We ran MACE-MPA-0 (machine-learned potential) on Hf2MoIn [P4/mmm] and found that its G_VRH is 60.97 GPa, its isotropic Young's modulus in the Voigt–Reuss–Hill (VRH) scheme is 160.2 GPa, its elastic constant C11 is 240.1 GPa, its elastic constant C12 is 91.00 GPa, its elastic constant C13 is 115.7 GPa and its elastic constant C33 is 173.1 GPa.
When CoPtAl6 [R3m, no. 160] is calculated with EAM (force field) (remark: doubtful: it relaxed to a cell whose proportions differ from the given one's by over 8%), the G_VRH is 33.41 GPa, the isotropic Young's modulus in the Voigt–Reuss–Hill (VRH) scheme is 87.49 GPa, the elastic constant C11 is 173.3 GPa, the elastic constant C12 is 82.94 GPa, the elastic constant C13 is 54.27 GPa and the elastic constant C33 is 66.12 GPa.
When Co3SiTe4 [I-42m] is calculated with PET-OMat-S (machine-learned potential), the G_VRH is 17.42 GPa, the isotropic Young's modulus in the Voigt–Reuss–Hill (VRH) scheme is 41.38 GPa, the elastic constant C11 is 36.71 GPa, the elastic constant C12 is 13.53 GPa, the elastic constant C13 is 14.21 GPa and the elastic constant C33 is 41.85 GPa.
When HfPtSi [P-62m, no. 189] (fixed TiPtSi cell) is calculated with SevenNet-l3i5 (machine-learned potential), the G_VRH is 82.72 GPa, the isotropic Young's modulus in the Voigt–Reuss–Hill (VRH) scheme is 225.4 GPa, the elastic constant C11 is 369.8 GPa, the elastic constant C12 is 212.2 GPa, the elastic constant C13 is 234.2 GPa and the elastic constant C33 is 362.1 GPa.
When nickel digermanide [C2/m, no. 12] is calculated with PET-OMat-S (machine-learned potential), the G_VRH is 42.85 GPa, the isotropic Young's modulus in the Voigt–Reuss–Hill (VRH) scheme is 112.9 GPa, the νH is 0.318, the aggregate compressional wave velocity VP is 4.696 km s⁻¹, the isotropic aggregate VS is 2.427 km s⁻¹ and the Debye temperature (elastic) is 324.3 K.
When Sc2Sn3 [Immm, no. 71] is calculated with PET-MAD-S 1.6 (machine-learned potential), the G_VRH is 24.52 GPa, the isotropic Young's modulus in the Voigt–Reuss–Hill (VRH) scheme is 66.07 GPa, the νH is 0.347, the aggregate compressional wave velocity VP is 4.150 km s⁻¹, the isotropic aggregate VS is 2.007 km s⁻¹ and the Debye temperature (elastic) is 231.8 K.
When Ti3TaAl2C2 [P-3m1, no. 164] is calculated with PET-MAD-S 1.6 (machine-learned potential), the G_VRH is 112.2 GPa, the isotropic Young's modulus in the Voigt–Reuss–Hill (VRH) scheme is 266.9 GPa, the elastic constant C11 is 291.9 GPa, the elastic constant C12 is 61.76 GPa, the elastic constant C13 is 81.10 GPa and the elastic constant C33 is 257.6 GPa.
We ran SevenNet-0 (machine-learned potential) on Ba3HfZr2As6 [C2/m] and found that its G_VRH is 22.84 GPa, its isotropic Young's modulus in the Voigt–Reuss–Hill (VRH) scheme is 60.49 GPa, its νH is 0.324, its aggregate compressional wave velocity VP is 3.780 km s⁻¹, its isotropic aggregate VS is 1.928 km s⁻¹ and its Debye temperature (elastic) is 213.0 K.
When Ga3BN2P2 [P3m1, no. 156] is calculated with SevenNet-l3i5 (machine-learned potential), the G_VRH is 32.76 GPa, the isotropic Young's modulus in the Voigt–Reuss–Hill (VRH) scheme is 87.83 GPa, the elastic constant C11 is 123.7 GPa, the elastic constant C12 is 53.60 GPa, the elastic constant C13 is 75.52 GPa and the elastic constant C33 is 206.3 GPa.
When EuMgSb [I4/mmm, no. 139] is calculated with MACE-MPA-0 (machine-learned potential), the G_VRH is 23.07 GPa, the isotropic Young's modulus in the Voigt–Reuss–Hill (VRH) scheme is 58.45 GPa, the elastic constant C11 is 72.12 GPa, the elastic constant C12 is 41.37 GPa, the elastic constant C13 is 16.21 GPa and the elastic constant C33 is 85.05 GPa.
We ran PBEsol on CaPb2S3 [P-3m1, no. 164] (fixed CaSn2S3 cell) and found that its G_VRH is 36.50 GPa, its isotropic Young's modulus in the Voigt–Reuss–Hill (VRH) scheme is 93.92 GPa, its elastic constant C11 is 117.3 GPa, its elastic constant C12 is 40.53 GPa and its elastic constant C13 is 59.81 GPa.
We ran r2SCAN on Ge3Sn2Se2Te3 [C2/m] and found that its G_VRH is 32.44 GPa, its isotropic Young's modulus in the Voigt–Reuss–Hill (VRH) scheme is 77.53 GPa, its νH is 0.195, its aggregate compressional wave velocity VP is 3.753 km s⁻¹, its isotropic aggregate VS is 2.310 km s⁻¹ and its Debye temperature (elastic) is 252.3 K.